We ran HSE06 on Ga5N3As2 in R3m (-2% biaxial strain in the (10-10) plane) and found that its average volume per atom is 15.1 Å^3/atom.
We ran HSE06 on BaLaCuSe₄ in I4mm, No. 107 and found that its average volume per atom is 25.2 Å^3/atom.